DFT results

At the r²SCAN+U level, Ag3 F6 I2 Mn1 (C2/m) shows a plasma frequency of 1.51 eV, a root-mean-square Fermi velocity of 2.09 ×10⁵ m/s, a product of resistivity and mean free path of 50.6 ×10⁻¹⁶ Ω m², a minimum plasma energy ħω_p of 0.90 eV, a max. plasma freq. of 1.93 eV and a product of resistivity and electron mean free path along the most favourable axis of 33.5 ×10⁻¹⁶ Ω m².

At the r²SCAN level, Au4SnSb3 (Pm-3m) shows a plasma frequency of 9.11 eV, a root-mean-square Fermi velocity of 13.2 ×10⁵ m/s and a product of resistivity and mean free path of 8.10 ×10⁻¹⁶ Ω m².

According to r²SCAN, Ge1 N1 Ru2 Sr1 (Cmcm) has a plasma frequency of 3.46 eV, a root-mean-square Fermi velocity of 3.74 ×10⁵ m/s, a product of resistivity and mean free path of 16.4 ×10⁻¹⁶ Ω m², a minimum plasma energy ħω_p of 3.36 eV, a max. plasma freq. of 3.58 eV and a product of resistivity and electron mean free path along the most favourable axis of 14.8 ×10⁻¹⁶ Ω m².

According to r²SCAN, In2 Rh3 Ti2 (R-3m) has a plasma frequency of 3.36 eV, a root-mean-square Fermi velocity of 4.45 ×10⁵ m/s, a product of resistivity and mean free path of 21.4 ×10⁻¹⁶ Ω m², a minimum plasma energy ħω_p of 3.11 eV, a max. plasma freq. of 3.80 eV and a product of resistivity and electron mean free path along the most favourable axis of 17.1 ×10⁻¹⁶ Ω m².

According to r²SCAN, Ir5 Mo1 Ti4 (P4/mmm) has a plasma frequency of 5.41 eV, a root-mean-square Fermi velocity of 4.52 ×10⁵ m/s, a product of resistivity and mean free path of 8.64 ×10⁻¹⁶ Ω m², a minimum plasma energy ħω_p of 4.97 eV, a max. plasma freq. of 5.62 eV and a product of resistivity and electron mean free path along the most favourable axis of 7.71 ×10⁻¹⁶ Ω m².

According to r²SCAN, Ta2Ru5CuB2 (P4/mbm) has a plasma frequency of 3.33 eV, a root-mean-square Fermi velocity of 2.93 ×10⁵ m/s, a product of resistivity and mean free path of 14.5 ×10⁻¹⁶ Ω m², a minimum plasma energy ħω_p of 2.61 eV, a max. plasma freq. of 4.43 eV and a product of resistivity and electron mean free path along the most favourable axis of 8.22 ×10⁻¹⁶ Ω m².

According to r²SCAN+rVV10, Al1 La4 N1 Sb1 (Cmcm) has a plasma frequency of 1.86 eV, a root-mean-square Fermi velocity of 2.32 ×10⁵ m/s, a product of resistivity and mean free path of 35.8 ×10⁻¹⁶ Ω m², a minimum plasma energy ħω_p of 1.71 eV, a max. plasma freq. of 2.01 eV and a product of resistivity and electron mean free path along the most favourable axis of 29.6 ×10⁻¹⁶ Ω m².

According to r²SCAN+rVV10, Rb3 S8 U3 V1 (R-3m) has a plasma frequency of 1.27 eV, a root-mean-square Fermi velocity of 2.68 ×10⁵ m/s, a product of resistivity and mean free path of 83.0 ×10⁻¹⁶ Ω m², a minimum plasma energy ħω_p of 0.01 eV, a max. plasma freq. of 1.56 eV and a product of resistivity and electron mean free path along the most favourable axis of 55.3 ×10⁻¹⁶ Ω m².

At the r²SCAN level, Pd3 S4 Sm1 (Pm-3n) shows a plasma frequency of 2.35 eV, a root-mean-square Fermi velocity of 2.85 ×10⁵ m/s and a product of resistivity and mean free path of 29.2 ×10⁻¹⁶ Ω m².

According to r²SCAN, Al1 Ga3 Sr3 (C2/m) has a plasma frequency of 2.05 eV, a root-mean-square Fermi velocity of 3.10 ×10⁵ m/s, a product of resistivity and mean free path of 39.8 ×10⁻¹⁶ Ω m², a minimum plasma energy ħω_p of 1.54 eV, a max. plasma freq. of 2.65 eV and a product of resistivity and electron mean free path along the most favourable axis of 25.3 ×10⁻¹⁶ Ω m².

At the r²SCAN level, Rh3 Y4 (R-3m) shows a plasma frequency of 3.70 eV, a root-mean-square Fermi velocity of 5.02 ×10⁵ m/s, a product of resistivity and mean free path of 18.6 ×10⁻¹⁶ Ω m², a minimum plasma energy ħω_p of 3.69 eV, a max. plasma freq. of 3.73 eV and a product of resistivity and electron mean free path along the most favourable axis of 18.4 ×10⁻¹⁶ Ω m².

At the r²SCAN level, ScAuZnGa (F-43m) shows a plasma frequency of 5.94 eV, a root-mean-square Fermi velocity of 9.36 ×10⁵ m/s and a product of resistivity and mean free path of 13.1 ×10⁻¹⁶ Ω m².